Formula	System	Method	Remark	ΔE vs. Pca2_1 [meV per formula unit]
Hf<sub>0.5</sub>Zr<sub>0.5</sub>O<sub>2</sub> with the monoclinic P21/c structure and dual cation substitution by Y (3.12%) and Ta (3.12%)	0 GPa, Hf<sub>15</sub>Zr<sub>15</sub>YTaO<sub>64</sub> quasirandom supercell, single configuration	PBEsol	not checked against measurements	-53.2
oxygen-deficient antipolar Pbca Hf<sub>0.5</sub>Zr<sub>0.5</sub>O<sub>2</sub> with cation fractions of 12.5% Al and 6.25% Si compensated by vacancies at 3.12% of the oxygen positions	0 GPa, Hf<sub>13</sub>Zr<sub>13</sub>Al<sub>4</sub>Si<sub>2</sub>O<sub>62</sub> quasirandom supercell, single configuration	HSE06 on r2SCAN+rVV10 geometries	not checked against measurements; the polar phase is strongly distorted	-13.8
yttrium–scandium co-doped tetragonal Hf<sub>0.5</sub>Zr<sub>0.5</sub>O<sub>2</sub> (P42/nmc), on 3.12% and 3.12% of cation sites respectively, with 1.56% of O sites vacant as compensation	0 GPa, Hf<sub>15</sub>Zr<sub>15</sub>YScO<sub>63</sub> quasirandom supercell, single configuration	HSE06 on r2SCAN+rVV10 geometries	the same calculation in r2SCAN+rVV10 missed its lab check	27.7
Lu/Ta co-doped tetragonal ZrO<sub>2</sub> (P42/nmc) with 6.25% Lu and 6.25% Ta on the cation sites	0 GPa, Zr<sub>28</sub>Lu<sub>2</sub>Ta<sub>2</sub>O<sub>64</sub> quasirandom supercell, single configuration	LDA	the same calculation in r2SCAN+rVV10 missed its lab check	10.7
antipolar Pbca ZrO<sub>2</sub> with a cation-site Al fraction of 6.25% and O-site vacancy fractions of 1.56% compensating plus 1.56% uncompensated	0 GPa, Zr<sub>30</sub>Al<sub>2</sub>O<sub>62</sub> quasirandom supercell, single configuration	LDA	not checked against measurements	17.1
non-polar orthorhombic (Pbcn) Hf0.5Zr0.5O2 with Sc on 6.25% of the cation sites, compensating vacancies on 1.56% of the O sites and uncompensated vacancies on 1.56% of the O sites	0 GPa, Hf<sub>15</sub>Zr<sub>15</sub>Sc<sub>2</sub>O<sub>62</sub> quasirandom supercell, single configuration	r2SCAN+rVV10	not checked against measurements; a structure wasn't relaxed in its final electronic state; an electronic state is unsure	117.2
antipolar o-HfO<sub>2</sub> (Pbca) with Te substituted at 3.12% of the cation sites	0 GPa, Hf<sub>31</sub>TeO<sub>64</sub> quasirandom supercell, single configuration	PBEsol	not checked against measurements	-13.4
non-polar orthorhombic (Pbcn) Hf0.5Zr0.5O2 with Sc on 6.25% of the cation sites and compensating vacancies on 1.56% of the O sites	stress-free, one quasi-random Hf15Zr15Sc2O63 cell	r2SCAN+rVV10	not checked against measurements	105.1
oxygen-deficient antipolar Pbca HfO<sub>2</sub> with cation fractions of 6.25% La and 6.25% Gd compensated by vacancies at 3.12% of the oxygen positions	0 GPa, Hf<sub>28</sub>La<sub>2</sub>Gd<sub>2</sub>O<sub>62</sub> quasirandom supercell, single configuration	LDA	not checked against measurements	-2.3
erbium-doped HfO<sub>2</sub>, monoclinic P21/c polymorph, 12.5% cation-site substitution, 3.12% of O sites vacant as compensation	0 GPa, Hf<sub>28</sub>Er<sub>4</sub>O<sub>62</sub> quasirandom supercell, single configuration	r2SCAN+rVV10	not checked against measurements	-20.5
monoclinic (P21/c) Hf0.5Zr0.5O2 with Gd on 6.25% of the cation sites, Si on 3.12% of the cation sites and compensating vacancies on 1.56% of the O sites	stress-free, one quasi-random Zr15Hf14Gd2SiO63 cell	LDA	not checked against measurements	-27.9
m-Hf<sub>0.25</sub>Zr<sub>0.75</sub>O<sub>2</sub> (space group P21/c) with uncompensated oxygen vacancies at 1.56% of oxygen sites	0 GPa, Zr<sub>24</sub>Hf<sub>8</sub>O<sub>63</sub> quasirandom supercell, single configuration	LDA	not checked against measurements	-35.0
P21/c HfO<sub>2</sub> co-doped with 3.12% Sc on the cation sublattice and 1.56% F on the anion sublattice	0 GPa, Hf<sub>31</sub>ScO<sub>63</sub>F quasirandom supercell, single configuration	HSE06 on r2SCAN+rVV10 geometries	not checked against measurements	-68.6
dual cation-doped m-Hf<sub>0.5</sub>Zr<sub>0.5</sub>O<sub>2</sub> (P21/c) with Al on 6.25% and Ge on 3.12% of cation sites and charge-compensating vacancies on 1.56% of O sites	0 GPa, Zr<sub>15</sub>Hf<sub>14</sub>Al<sub>2</sub>GeO<sub>63</sub> quasirandom supercell, single configuration	r2SCAN+rVV10	not checked against measurements	-23.6
tetragonal (P42/nmc) HfO2 with Al on 6.25% of the cation sites and compensating vacancies on 1.56% of the O sites	stress-free, one quasi-random Hf30Al2O63 cell	r2SCAN+rVV10	this method missed its lab check; the tetragonal cell is distorted, and is tetragonal only on average	19.6
m-Hf<sub>0.75</sub>Zr<sub>0.25</sub>O<sub>2</sub> (space group P21/c) with uncompensated oxygen vacancies at 1.56% of oxygen sites	0 GPa, Hf<sub>24</sub>Zr<sub>8</sub>O<sub>63</sub> quasirandom supercell, single configuration	r2SCAN+rVV10	not checked against measurements	-34.9